Simulation summary

[PBEsol] zinc tungstate (ZnWO₄) (space group P2/c, #13), (001)-oriented surface, 9.9 Å film: mean nearest-neighbour (NN) spacing = 1.845 angstrom, extent of the slab's atomic coordinates along the surface normal = 9.296 angstrom, minimum distance between any two atoms = 1.788 angstrom
[r²SCAN+D3(BJ)] PbSnI₆ (space group R3, #146), isolated sheet, 2 layers: mean nearest-neighbour (NN) spacing = 2.930 angstrom, separation of the outermost nuclei along the surface normal = 10.18 angstrom, average layer spacing d_avg = 6.731 angstrom
[PBE] nisbite (nickel diantimonide), (010)-oriented surface, 6.4 Å film: mean nearest-neighbour (NN) spacing = 2.517 angstrom, extent of the slab's atomic coordinates along the surface normal = 4.799 angstrom, minimum distance between any two atoms = 2.508 angstrom
[PBEsol] TiB (space group Pnma), (010) surface, 4.6 Å film: mean nearest-neighbour (NN) spacing = 2.012 angstrom, extent of the slab's atomic coordinates along the surface normal = 3.132 angstrom, minimum distance between any two atoms = 1.733 angstrom
[PBEsol] Pb2Bi2Te5 (space group Cm), (010) surface, 6.3 Å film: mean nearest-neighbour (NN) spacing = 2.938 angstrom, extent of the slab's atomic coordinates along the surface normal = 4.130 angstrom, minimum distance between any two atoms = 2.856 angstrom
[PBE] nickel (Ni), slab cut parallel to the (10-10) plane, about 9 Å thick, with Au for the outermost Ni: mean nearest-neighbour (NN) spacing = 2.471 angstrom, separation of the outermost nuclei along the surface normal = 7.963 angstrom, distance from a substituent to the closest unsubstituted atom of the slab = 2.652 angstrom
[PBEsol] InGa₂Se₃, isolated sheet: mean nearest-neighbour (NN) spacing = 2.487 angstrom, separation of the outermost nuclei along the surface normal = 5.444 angstrom, lattice constant a = 3.820 angstrom, cell length b = 22.97 angstrom, average bond length from Ga to its 4 closest atoms = 2.492 angstrom, average bond length from In to its 4 closest atoms = 2.623 angstrom
[PBE] AgZn₃ (space group P-6m2, #187), (11-20)-oriented surface, 8.6 Å film: mean nearest-neighbour (NN) spacing = 2.642 angstrom, extent of the slab's atomic coordinates along the surface normal = 7.272 angstrom, minimum distance between any two atoms = 2.543 angstrom
[PBEsol] Ti2GeSi3 (space group C2), (100) surface, 8.4 Å film: mean nearest-neighbour (NN) spacing = 2.539 angstrom, extent of the slab's atomic coordinates along the surface normal = 6.475 angstrom, minimum distance between any two atoms = 2.494 angstrom
[PBEsol] antifluorite magnesium stannide (space group Fm-3m, #225), (111)-oriented surface, 3.9 Å film: mean nearest-neighbour (NN) spacing = 2.860 angstrom, extent of the slab's atomic coordinates along the surface normal = 1.552 angstrom, minimum distance between any two atoms = 2.860 angstrom
[PBEsol] cubic SrF2 (space group Fm-3m), (111) surface, 10.0 Å film: mean nearest-neighbour (NN) spacing = 2.473 angstrom, extent of the slab's atomic coordinates along the surface normal = 8.229 angstrom, minimum distance between any two atoms = 2.469 angstrom
[PBEsol] FeCoNi₂ (space group Pmmm, #47), (110)-oriented surface, 8.0 Å film: mean nearest-neighbour (NN) spacing = 2.406 angstrom, extent of the slab's atomic coordinates along the surface normal = 6.029 angstrom, minimum distance between any two atoms = 2.375 angstrom
[r2SCAN] face-centered cubic palladium, (001)-oriented surface, 7.8 Å film: mean nearest-neighbour (NN) spacing = 2.743 angstrom, extent of the slab's atomic coordinates along the surface normal = 5.788 angstrom, minimum distance between any two atoms = 2.743 angstrom
[PBEsol] AlCu (space group P4/mmm, #123), (110)-oriented surface, 3.9 Å film: mean nearest-neighbour (NN) spacing = 2.536 angstrom, extent of the slab's atomic coordinates along the surface normal = 2.096 angstrom, minimum distance between any two atoms = 2.536 angstrom
[PBE] BaCd2CTe (space group P3m1), (11-20) surface, 8.8 Å film: mean nearest-neighbour (NN) spacing = 2.444 angstrom, extent of the slab's atomic coordinates along the surface normal = 8.630 angstrom, minimum distance between any two atoms = 2.177 angstrom
[PBE] zinc-blende AlP (space group F-43m), (110) surface, 7.8 Å film: mean nearest-neighbour (NN) spacing = 2.346 angstrom, extent of the slab's atomic coordinates along the surface normal = 6.227 angstrom, minimum distance between any two atoms = 2.336 angstrom